SrGeAs2O8 [C2/m] by mBEEF -> CBM effective mass 0.48 m_e
orthorhombic Sr4SbCl5 [Immm, orthorhombic], at the lattice parameters of Ba4SbCl5 by optB86b-vdW -> calculated minimum direct band gap 1.452 eV
ScZr4Tl [Cmmm] by r²SCAN -> lowest zone-centre optic mode frequency (negative when imaginary) 77.50 cm^-1
Pt3NbSe2Te6 [P3m1] by r2SCAN+rVV10 -> formation energy -0.18 eV atom⁻¹